DFT results

We ran DFT (r2SCAN) on a Zn atom (neighbours O at 1.93, 1.95, 1.97 and 2.11 Å; nearest metal Ga at 2.87 Å; 2.52 Å from the defect) at interstitial H (charge +1; as a hydroxyl; nearest metals Zn at 2.5 Å, Zn at 2.5 Å, In at 2.6 Å, In at 2.8 Å and In at 3.1 Å) in amorphous InGaZnO4 (a-InGaZnO4) (remark: such values missed their lab check; a learned potential made the glass; includes a lasting rearrangement of the glass; the sign means little, as η is near 1) and found that its quadrupole coupling C_Q of ⁶⁷Zn is 20.3 MHz and its field-gradient asymmetry η is 0.87.